Simulation summary

We ran PBEsol on HSE06 geometries on N on O's site next to Y on Zr's site in monoclinic ZrO2 (space group P21/c) (charge +1, spin 1/2, on the O site with 3 Zr at a mean 2.09 Å, about C1 symmetry, nucleus: Zr with 6 O at 2.07 to 2.28 Å and 1 N at 2.28 Å, 2.28 Å from the atom with the most spin) (remark: the isotropic part lacks core polarization) and found that its ⁹¹Zr anisotropic hyperfine coupling constant b (A∥ = a + 2b) is 0.50 MHz.